1. CaFeZrNbO₇ (Cc): r2SCAN+U electron effective mass me* along the b direction 45 mₑ
2. C₁₄H₁₅O₂₂S₄Sc₃ (P1̄): r2SCAN+rVV10 electron effective mass at 16° from c* 1.8 mₑ, effective electron mass at 9° to the a direction 11 mₑ, electron effective mass m* parallel to the reciprocal axis b* 31 mₑ
3. lithium cuprate (C2/m): r2SCAN conduction-band effective mass normal to the (001) plane 2.7 mₑ, electron effective mass me* along the b direction 4.1 mₑ, effective electron mass in the a direction 26 mₑ
4. ZnCoGeO₄ (Cmcm): r2SCAN+U electron m* (∥ c) 0.27 mₑ, electron effective mass me* along the b direction 0.32 mₑ, effective electron mass in the a direction 0.35 mₑ